First-principles data

compound  symmetry  system  expt.  functional  remark  result
tantalum platinum silicide TaPtSi  F4̄3m, #216  at the lattice parameters of TaNiSi  -  MACE-MPA-0 (machine-learned potential)  -  lowest Γ-point phonon frequency excluding acoustic modes (imaginary reported as negative) 248.1 1/cm
1T-TiSe2  P-3m1  -1.2% biaxial strain in the (0001) plane  -  PBE+D3(BJ)  -  lowest Γ-point phonon frequency excluding acoustic modes (imaginary reported as negative) 140.7 1/cm
Mo4Cr2CN  P-3m1  -  -  PET-OMat-S (machine-learned potential)  -  lowest Γ-point phonon frequency excluding acoustic modes (imaginary reported as negative) -84.76 1/cm
MnP-type NiSi  -  under 20 GPa  -  DFT-r2SCAN  -  lowest Γ-point phonon frequency excluding acoustic modes (imaginary reported as negative) 182.7 1/cm
ScHO₂  Cmc2₁, #36  under 2 GPa  -  CHGNet 0.3.0+D3(BJ) (machine-learned potential)  -  lowest Γ-point phonon frequency excluding acoustic modes (imaginary reported as negative) 145.4 1/cm
cubic ZrO₂  Fm3̄m, #225  -  -  DFT-PBE  -  lowest Γ-point phonon frequency excluding acoustic modes (imaginary reported as negative) 216.0 1/cm
tungsten silicide WSi  P6̄m2, #187  -  -  PET-OMat-S (machine-learned potential)  -  lowest Γ-point phonon frequency excluding acoustic modes (imaginary reported as negative) 319.4 1/cm
tin oxide SnO₂  P4₂/nmc, #137  -  -  rigid-ion Morse (force field)  -  lowest Γ-point phonon frequency excluding acoustic modes (imaginary reported as negative) 76.79 1/cm
cubic SrTiO3  Pm-3m  -  -  DFT-PBEsol  doubtful  lowest Γ-point phonon frequency excluding acoustic modes (imaginary reported as negative) -67.52 1/cm
zinc telluride ZnTe  -  under biaxial strain of +2.4% in the (001) plane  -  BLYP+D3  -  lowest Γ-point phonon frequency excluding acoustic modes (imaginary reported as negative) 171.0 1/cm
rocksalt ZrN  -  under biaxial strain of +3% in the (001) plane  -  DFT-PBEsol  -  lowest Γ-point phonon frequency excluding acoustic modes (imaginary reported as negative) 419.9 1/cm
w-BN  -  uniaxially strained by +2% along [112̄0]  unstrained BN (cubic): electronic permittivity = 4.5 (polycrystal, 298 K, hot-pressed compact of crystallites, infrared reflectivity oscillator analysis)  DFT-PBEsol  -  lowest Γ-point phonon frequency excluding acoustic modes (imaginary reported as negative) 465.4 1/cm; mean clamped-ion dielectric constant 4.658